Relaxed structures from a DFT study of interstitial Zn near the interface of amorphous HfO2 on amorphous In3GaZn2O8

They can include metastable forms and reference structures, such as a clean host or a free molecule. Learned potentials proposed many of the starting structures, and made any amorphous part.

A periodic cell (Ga10Hf40In30O160Zn21, charge +2), relaxed in HSE06:
261
Lattice="11 0 0 0 11 0 0 0 26.6804" pbc="T T T"
Zn 2.102 6.435 0.149
In 1.672 9.365 0.175
O 4.101 5.703 0.337
O 5.096 10.901 0.507
O 3.322 8.182 0.614
Ga 0.716 3.999 0.735
O 10.32 5.266 0.82
O 0.588 7.541 0.947
In 9.595 1.771 0.959
Zn 5.069 1.752 1.163
O 6.979 5.286 1.475
Zn 6.932 7.374 1.478
O 7.443 9.59 1.48
O 8.914 7.33 1.605
O 1.824 5.19 1.744
In 9.569 9.405 1.791
O 0.592 2.564 1.931
In 4.79 9.335 1.87
O 0.667 10.105 1.872
In 1.863 0.906 2.02
Zn 7.194 0.309 2.354
In 8.878 5.209 2.372
In 3.719 6.188 2.368
O 9.231 0.383 2.509
O 3.6 1.985 2.516
O 6.47 2.173 2.543
Zn 5.999 4.008 2.48
Ga 0.711 6.47 2.498
O 9.177 3.159 2.781
O 5.335 7.468 2.777
O 3.082 10.267 2.863
O 2.149 7.266 3.326
O 5.762 10.502 3.498
O 4.674 4.781 3.629
O 10.483 5.917 3.675
In 1.516 9.169 3.7
Zn 4.212 0.543 3.869
O 10.266 9.046 3.867
Zn 7.807 2.383 3.997
Zn 3.414 3.218 4.001
In 0.059 3.331 3.996
O 0.719 1.216 4.269
O 7.916 5.604 4.261
In 9.949 0.078 4.537
In 5.821 6.55 4.733
In 9.236 7.359 4.704
O 1.893 4.044 4.751
O 7.289 8.078 4.849
O 7.999 0.619 4.949
In 6.639 9.904 5.338
O 3.496 1.467 5.392
O 9.864 3.64 5.631
O 7.112 3.073 5.689
O 3.867 6.944 5.669
O 1.83 9.309 5.727
Ga 8.147 4.614 5.865
O 4.683 9.813 6.2
In 1.512 1.092 6.259
In 2.614 5.322 6.261
O 6.372 5.497 6.399
O 10.638 0.023 6.523
Ga 3.357 8.517 6.501
O 9.901 7.931 6.557
Ga 4.266 0.501 6.862
Zn 5.561 3.629 6.926
In 7.631 1.402 6.983
Zn 0.325 9.158 7.003
O 7.393 10.347 7.218
O 5.572 1.615 7.399
O 8.878 5.307 7.425
O 3.857 4.286 7.491
O 1.025 5.54 7.492
In 10.605 3.971 7.681
O 2.744 0.293 7.816
O 0.866 2.248 7.907
Ga 9.162 7.04 7.952
O 9.094 2.308 8.065
Zn 6.381 6.062 8.215
O 2.829 8.14 8.22
In 10.31 0.576 8.585
O 7.554 7.555 8.74
O 6.351 4.09 8.831
O 0.501 9.78 8.861
Zn 1.481 6.743 9.004
In 7.038 9.66 9.116
O 10.419 7.027 9.295
Zn 5.424 1.322 9.435
Zn 2.109 1.983 9.385
In 2.65 9.807 9.515
In 4.312 4.479 9.565
O 4.992 10.395 9.567
O 7.301 1.229 9.696
O 9.056 10.043 9.728
In 8.038 3.356 9.752
O 10.044 4.239 9.79
O 5.276 6.429 9.845
O 3.986 2.466 9.874
O 2.666 5.67 10.25
Ga 10.517 8.808 10.267
O 10.432 1.211 10.524
O 2.315 0.467 10.707
O 1.33 8.04 10.707
Ga 9.803 5.913 10.784
In 7.012 7.057 11.018
In 3.781 7.192 11.148
In 8.531 0.586 11.25
O 1.65 2.978 11.185
O 8.018 5.271 11.164
O 6.631 9.076 11.152
O 9.165 7.673 11.328
O 3.561 9.16 11.543
Ga 5.153 10.136 11.545
In 10.609 3.039 11.593
O 8.508 2.705 11.759
Zn 0.774 0.394 11.851
In 3.566 1.932 11.92
O 4.046 4.081 12.095
In 2.032 4.798 12.11
O 10.812 9.697 12.085
O 5.425 0.895 12.204
O 10.875 5.236 12.169
O 5.409 6.762 12.553
In 1.324 8.33 12.787
Zn 8.043 4.214 12.9
O 8.057 10.702 13.016
In 9.129 8.808 13.088
O 10.828 1.532 13.155
O 2.608 6.612 13.17
Ga 4.975 5.106 13.267
O 2.607 1.012 13.545
O 5.201 9.874 13.669
O 6.387 4.098 13.791
O 10.701 7.498 13.858
O 1.238 3.953 13.953
Zn 5.874 8.069 13.986
O 7.731 7.751 14.088
Hf 6.362 0.433 14.201
Zn 3.37 10.381 14.332
O 9.186 4.614 14.415
Hf 10.965 5.589 14.373
Zn 9.789 0.764 14.697
Hf 1.193 2.05 14.68
O 2.226 8.78 14.669
O 4.316 5.315 15.002
O 5.202 1.937 15.087
Hf 3.137 7.007 15.346
O 8.075 0.474 15.375
O 0.494 10.983 15.392
Zn 8.276 6.728 15.564
O 10.448 2.473 15.66
O 4.888 7.998 15.673
Hf 5.818 3.909 15.76
O 1.479 5.942 15.828
O 2.463 2.396 16.232
O 5.874 10.789 16.19
O 9.995 5.966 16.256
O 3.122 10.733 16.291
O 7.477 2.82 16.383
Hf 9.242 3.882 16.433
O 6.947 5.46 16.385
Hf 1.366 9.762 16.661
Hf 4.34 1.232 16.839
O 7.628 7.952 17.063
Hf 5.805 8.955 17.202
Hf 7.769 0.93 17.302
O 4.674 3.408 17.341
O 2.503 7.849 17.298
O 10.793 8.31 17.37
O 0.12 4.134 17.606
Hf 0.621 6.433 17.635
O 9.458 10.704 17.653
Hf 1.997 3.33 17.907
O 9.235 2.096 18.242
O 8.615 4.672 18.225
O 5.935 1.286 18.327
Hf 7.056 6.039 18.345
Hf 9.031 8.831 18.324
O 5.293 7.408 18.427
O 4.491 9.91 18.543
O 7.215 10.04 18.53
O 1.279 10.691 18.474
O 3.355 1.914 18.679
O 2.162 5.199 18.713
O 0.886 2.153 19.131
Hf 10.469 0.589 19.215
Hf 3.576 8.163 19.336
Hf 5.234 3.012 19.425
Hf 10.029 3.694 19.428
O 5.97 4.832 19.355
O 10.66 5.896 19.513
O 8.324 7.215 19.502
O 1.463 7.739 19.753
O 10.005 9.519 19.979
Hf 5.894 10.714 20.035
Hf 2.488 0.692 20.073
O 6.797 2.441 20.531
Hf 1.506 5.796 20.611
O 3.599 6.598 20.636
O 4.502 1.047 20.731
O 9.814 1.963 20.705
O 8.698 4.512 20.748
O 2.708 9.726 20.723
O 5.079 9.062 20.946
O 0.627 0.212 20.998
O 0.474 4.011 21.039
O 4.259 3.697 21.121
Hf 9.261 6.356 21.115
Hf 0.683 9.117 21.155
O 7.313 10.651 21.41
O 2.29 1.935 21.724
O 0.061 6.998 21.885
Hf 7.476 3.48 22
Hf 0.312 2.169 22.06
O 8.002 7.594 22.132
Hf 4.363 5.495 22.165
O 6.373 5.195 22.397
O 2.239 5.691 22.528
Hf 4.143 2.165 22.617
Hf 3.888 9.156 22.579
Hf 8.152 9.514 22.691
O 1.935 8.602 22.805
O 10.175 9.401 22.783
O 4.128 0.065 23.127
O 8.817 5.343 23.113
O 6.175 2.376 23.288
O 8.873 2.602 23.296
O 4.783 7.338 23.302
O 4.01 4.074 23.595
O 0.599 0.678 23.733
Hf 1.224 6.923 23.712
O 0.412 3.246 23.82
Hf 7.209 6.554 23.781
O 7.197 8.621 24.308
O 8.581 10.889 24.267
Hf 9.711 4.182 24.547
O 3.275 1.921 24.623
Hf 7.522 1.697 24.68
Hf 10.485 10.25 24.661
O 3.804 9.215 24.83
O 6.127 0.192 24.922
O 10.892 5.926 24.91
O 2.704 6.414 25.028
O 5.704 5.732 25.068
Hf 4.148 0.138 25.25
O 0.574 8.542 25.203
Hf 1.175 1.886 25.264
O 8.053 3.474 25.53
O 8.319 6.241 25.506
Hf 4.507 7.385 25.53
Hf 3.921 4.145 25.57
Hf 7.248 9.882 26.094
O 10.895 0.493 26.219
O 10.574 3.005 26.188
O 2.105 3.583 26.237
O 9.271 9.114 26.229
Zn 6.828 4.7 26.329
Hf 9.924 7.07 26.366
O 2.425 0.362 26.538
O 5.306 3.082 26.46
O 7.941 0.901 26.635
O 5.961 8.264 26.658

A periodic cell (Ga10Hf40In30O160Zn21, charge +1, net moment 1 μB), relaxed in HSE06:
261
Lattice="11 0 0 0 11 0 0 0 26.6804" pbc="T T T"
In 1.729 9.163 0.115
O 4.012 5.662 0.224
O 5.042 10.959 0.503
O 3.506 8.24 0.666
Ga 0.635 3.914 0.797
O 0.794 7.286 0.76
In 9.548 1.751 0.908
O 10.326 5.255 0.865
Zn 5.112 1.803 1.16
O 6.993 5.371 1.466
O 8.984 7.386 1.536
Zn 6.972 7.475 1.501
O 7.383 9.639 1.48
O 0.532 2.398 1.845
In 9.541 9.451 1.783
O 0.66 9.947 1.756
In 1.842 0.796 1.899
O 1.845 4.959 1.911
In 4.808 9.49 1.959
In 3.737 6.497 2.143
Zn 7.193 0.344 2.444
O 3.518 2.067 2.373
In 8.879 5.237 2.4
Ga 0.748 6.388 2.445
O 9.207 0.403 2.497
O 6.465 2.263 2.528
Zn 5.994 4.108 2.512
O 9.18 3.178 2.783
O 5.39 7.615 2.775
O 3.036 10.344 2.912
Zn 3.026 3.725 3.248
O 2.132 7.309 3.227
O 4.58 4.99 3.417
O 10.464 6.011 3.649
O 5.693 10.664 3.566
In 1.483 9.18 3.733
Zn 4.125 0.797 3.853
O 10.243 9.087 3.875
Zn 7.789 2.433 4.01
In 10.988 3.253 4.041
O 0.654 1.202 4.298
O 7.872 5.612 4.257
In 9.907 0.074 4.577
O 1.834 3.986 4.702
In 5.756 6.578 4.709
In 9.214 7.399 4.709
O 7.256 8.102 4.846
O 7.962 0.647 4.94
In 6.586 9.92 5.361
O 3.437 1.295 5.518
O 7.06 3.084 5.706
O 9.792 3.668 5.656
O 3.809 6.881 5.667
O 1.822 9.233 5.772
Ga 8.083 4.644 5.885
In 2.585 5.217 6.21
In 1.504 1.072 6.28
O 6.317 5.506 6.379
O 4.708 9.685 6.35
Ga 3.335 8.428 6.55
O 9.877 7.914 6.582
O 10.63 10.996 6.561
Ga 4.235 0.388 6.93
Zn 5.497 3.578 6.897
In 7.603 1.41 6.982
Zn 0.307 9.135 7.022
O 7.424 10.346 7.224
O 5.543 1.556 7.412
O 3.821 4.243 7.502
O 8.811 5.289 7.479
O 1.013 5.488 7.478
In 10.572 3.949 7.682
O 2.717 0.26 7.931
O 0.842 2.225 7.933
Ga 9.146 7.02 7.971
O 9.071 2.297 8.081
Zn 6.37 6.039 8.201
O 2.829 8.079 8.289
In 10.289 0.558 8.59
O 6.326 4.07 8.822
O 7.538 7.537 8.767
O 0.48 9.749 8.895
Zn 1.474 6.692 8.978
In 7.028 9.643 9.108
O 10.424 7.003 9.303
Zn 5.412 1.307 9.429
Zn 2.131 1.916 9.371
In 4.298 4.455 9.55
In 2.614 9.774 9.55
O 5.002 10.374 9.597
O 7.283 1.245 9.723
In 8.019 3.353 9.753
O 10.038 4.225 9.805
O 5.269 6.404 9.849
O 9.036 10.029 9.752
O 3.981 2.446 9.902
O 2.658 5.644 10.26
Ga 10.509 8.786 10.28
O 10.421 1.188 10.534
O 1.334 8.02 10.739
O 2.323 0.438 10.765
Ga 9.807 5.897 10.789
In 7.004 7.046 11.008
In 3.771 7.188 11.113
In 8.511 0.576 11.247
O 1.653 2.954 11.21
O 8.015 5.264 11.17
O 6.64 9.062 11.173
O 9.172 7.655 11.335
In 10.612 3.024 11.573
O 3.564 9.14 11.583
Ga 5.158 10.118 11.552
Zn 0.752 0.379 11.845
O 8.516 2.696 11.773
In 3.567 1.91 11.936
O 4.047 4.06 12.121
In 2.041 4.781 12.115
O 10.807 9.687 12.104
O 5.434 0.874 12.233
O 10.885 5.231 12.18
O 5.395 6.764 12.557
In 1.339 8.339 12.803
Zn 8.067 4.212 12.899
O 8.056 10.694 13.02
In 9.122 8.798 13.083
O 10.856 1.529 13.166
O 2.596 6.6 13.21
Ga 4.989 5.101 13.257
O 2.66 1.02 13.609
O 5.215 9.857 13.692
O 6.411 4.111 13.793
O 10.708 7.508 13.873
O 1.263 3.959 13.976
Zn 5.872 8.049 14.014
O 7.732 7.74 14.09
Hf 6.381 0.409 14.196
O 9.213 4.618 14.411
Hf 10.992 5.6 14.364
Zn 3.401 10.371 14.369
Zn 9.816 0.763 14.689
Hf 1.218 2.058 14.68
O 2.236 8.789 14.697
O 4.348 5.31 15.005
O 5.236 1.943 15.087
Hf 3.171 6.994 15.324
O 0.539 0.004 15.404
O 8.11 0.438 15.372
Zn 8.298 6.734 15.562
O 10.461 2.462 15.67
O 4.898 8.01 15.714
Hf 5.85 3.908 15.751
O 1.506 5.953 15.832
O 2.492 2.382 16.244
O 5.887 10.78 16.198
O 10.014 5.965 16.253
O 7.512 2.811 16.359
Hf 9.264 3.884 16.415
O 6.989 5.447 16.381
O 3.18 10.696 16.36
Hf 1.375 9.761 16.656
Hf 4.371 1.244 16.819
O 7.65 7.954 17.064
Hf 7.83 0.923 17.285
O 4.69 3.433 17.348
O 2.536 7.839 17.305
O 10.832 8.296 17.329
Hf 5.852 8.975 17.265
O 0.156 4.136 17.592
Hf 0.617 6.403 17.624
O 9.55 10.701 17.632
Hf 2.022 3.312 17.917
O 8.654 4.66 18.212
O 5.973 1.309 18.289
O 9.246 2.073 18.272
Hf 7.087 6.027 18.34
Hf 9.082 8.835 18.303
O 5.312 7.337 18.396
O 7.287 10.081 18.498
O 1.379 10.637 18.5
O 3.394 1.892 18.682
O 2.199 5.206 18.704
O 4.642 9.812 18.759
O 0.896 2.12 19.08
Hf 10.509 0.556 19.247
Hf 3.515 8.094 19.178
Hf 5.23 3.004 19.403
Hf 10.066 3.681 19.419
O 6.088 4.766 19.401
O 10.678 5.882 19.503
O 8.349 7.208 19.47
O 1.471 7.735 19.744
O 10.13 9.46 19.908
Hf 2.605 0.597 20.067
Hf 6.213 10.986 20.138
O 6.79 2.261 20.506
Hf 1.525 5.794 20.599
O 3.686 6.665 20.6
O 9.894 1.962 20.709
O 8.723 4.481 20.742
O 2.957 9.626 20.741
O 4.551 1.071 20.763
O 0.741 0.159 20.988
O 0.532 4.013 20.999
O 4.296 3.727 21.094
Hf 9.269 6.359 21.115
O 7.945 10.865 21.05
Hf 0.719 9.093 21.179
O 2.326 1.951 21.641
O 5.794 9.615 21.67
O 0.079 7.013 21.848
Hf 7.448 3.451 21.934
Hf 0.379 2.162 22.034
Hf 4.398 5.55 22.143
O 7.986 7.619 22.06
O 6.408 5.185 22.378
O 2.274 5.738 22.49
Hf 7.972 9.587 22.526
Hf 4.117 2.203 22.607
Hf 4.022 9.236 22.636
O 10.087 9.402 22.716
O 1.968 8.653 22.817
O 8.882 5.434 23.065
O 3.942 0.163 23.185
O 6.135 2.359 23.224
O 8.782 2.678 23.279
O 4.859 7.338 23.261
O 4.012 4.111 23.552
O 0.58 0.7 23.69
Hf 7.231 6.601 23.746
Hf 1.219 6.983 23.678
O 0.372 3.251 23.773
O 8.496 10.933 24.151
O 7.208 8.62 24.272
Hf 9.678 4.234 24.526
Hf 10.388 10.257 24.577
Hf 7.461 1.728 24.684
O 3.256 2.033 24.707
O 3.896 9.233 24.804
O 6.078 0.195 24.886
O 10.969 5.897 24.929
O 5.735 5.72 25.048
O 2.708 6.633 24.953
Hf 1.094 1.906 25.23
O 0.479 8.538 25.156
Hf 4.102 0.181 25.278
O 8.4 6.204 25.448
O 8.05 3.497 25.53
Hf 3.983 4.047 25.514
Hf 4.544 7.377 25.533
Hf 7.223 9.873 26.042
O 10.789 0.543 26.121
O 10.543 3.04 26.149
O 2.033 3.78 26.171
O 9.232 9.139 26.175
O 5.39 2.998 26.34
Zn 6.905 4.788 26.329
Hf 9.962 7.108 26.338
O 2.334 0.269 26.453
O 7.902 0.902 26.582
Zn 1.957 5.91 26.552
O 6.061 8.219 26.58
